Relaxed structures from a DFT study of MoCp2Cl2 adsorbed on Mo(110) precovered with 9.1 NH per nm²

They can include metastable forms and reference structures, such as a clean host or a free molecule. Learned potentials proposed many of the starting structures, and made any amorphous part.

A slab (H16Mo100N16), relaxed in rev-vdW-DF2 with the first 50 atoms held:
132
Lattice="13.6343 0 0 -4.5448 12.8545 0 0 0 27.5" pbc="T T F"
Mo 0 0 6
Mo 2.727 0 6
Mo 5.454 0 6
Mo 8.181 0 6
Mo 10.907 0 6
Mo -0.909 2.571 6
Mo 1.818 2.571 6
Mo 4.545 2.571 6
Mo 7.272 2.571 6
Mo 9.998 2.571 6
Mo -1.818 5.142 6
Mo 0.909 5.142 6
Mo 3.636 5.142 6
Mo 6.363 5.142 6
Mo 9.089 5.142 6
Mo -2.727 7.713 6
Mo 0 7.713 6
Mo 2.727 7.713 6
Mo 5.454 7.713 6
Mo 8.181 7.713 6
Mo -3.636 10.284 6
Mo -0.909 10.284 6
Mo 1.818 10.284 6
Mo 4.545 10.284 6
Mo 7.272 10.284 6
Mo 0.909 1.286 8.226
Mo 3.636 1.286 8.226
Mo 6.363 1.286 8.226
Mo 9.089 1.286 8.226
Mo 11.816 1.286 8.226
Mo 0 3.856 8.226
Mo 2.727 3.856 8.226
Mo 5.454 3.856 8.226
Mo 8.181 3.856 8.226
Mo 10.907 3.856 8.226
Mo -0.909 6.427 8.226
Mo 1.818 6.427 8.226
Mo 4.545 6.427 8.226
Mo 7.272 6.427 8.226
Mo 9.999 6.427 8.226
Mo -1.818 8.998 8.226
Mo 0.909 8.998 8.226
Mo 3.636 8.998 8.226
Mo 6.363 8.998 8.226
Mo 9.089 8.998 8.226
Mo -2.727 11.569 8.226
Mo 0 11.569 8.226
Mo 2.727 11.569 8.226
Mo 5.454 11.569 8.226
Mo 8.181 11.569 8.226
Mo 7.278 2.56 10.434
Mo 9.952 2.568 10.42
Mo 3.58 5.124 10.423
Mo 9.021 5.113 10.45
Mo 11.751 5.14 10.419
Mo 0.018 7.709 10.448
Mo 3.669 12.845 10.413
Mo 0.04 0.01 10.463
Mo 2.759 0.015 10.476
Mo 5.495 0.017 10.47
Mo 10.949 0.005 10.452
Mo 1.814 2.571 10.463
Mo 4.547 2.572 10.454
Mo 12.69 2.568 10.481
Mo 0.839 5.124 10.451
Mo 6.291 5.126 10.457
Mo -2.701 7.696 10.465
Mo 2.748 7.676 10.47
Mo 5.483 7.678 10.469
Mo 8.203 7.679 10.469
Mo -3.554 10.298 10.456
Mo -0.823 10.294 10.453
Mo 1.903 10.291 10.462
Mo 4.64 10.293 10.46
Mo 7.368 10.288 10.453
Mo 6.367 1.201 12.645
Mo 9.034 1.222 12.628
Mo 11.714 1.282 12.602
Mo 5.356 3.791 12.552
Mo 8.082 3.834 12.621
Mo -0.113 3.874 12.65
Mo 3.621 1.202 12.707
Mo 2.648 3.762 12.661
Mo 10.799 3.885 12.691
Mo -1.244 6.337 12.71
Mo 4.234 6.315 12.701
Mo 1.52 6.36 12.666
Mo 6.945 6.355 12.712
Mo 9.636 6.418 12.666
Mo -1.35 9.002 12.7
Mo 1.371 8.975 12.692
Mo 4.101 8.982 12.687
Mo 6.828 9.03 12.689
Mo 9.548 9.05 12.699
Mo 2.874 11.5 12.716
Mo 5.538 11.541 12.715
Mo 0.835 1.268 12.766
Mo -2.565 11.537 12.774
Mo 0.162 11.496 12.764
Mo 8.288 11.599 12.781
N -2.677 7.681 13.742
N 0.074 7.653 13.745
N 2.806 7.655 13.739
N 5.512 7.678 13.735
N 8.227 7.715 13.735
N 9.468 2.813 13.903
N 2.208 0.382 13.986
N 5.014 0.367 13.961
N 12.966 0.464 13.985
N 1.22 3.02 13.954
N -1.455 4.686 14.031
N -1.23 10.596 14.032
N 1.52 10.576 13.986
N 4.201 10.595 13.983
N 9.648 10.649 14.01
N 6.891 10.654 13.993
H -2.715 7.678 14.772
H 0.09 7.669 14.776
H 2.782 7.663 14.769
H 5.482 7.696 14.765
H 8.216 7.725 14.766
H 9.463 2.743 14.926
H 5.062 0.326 14.985
H 2.293 0.351 15.009
H 12.936 0.469 15.012
H 1.28 2.957 14.976
H 1.611 10.556 15.008
H 4.248 10.582 15.008
H 6.895 10.631 15.02
H 9.7 10.638 15.036
H -1.42 4.627 15.055
H -1.189 10.616 15.058
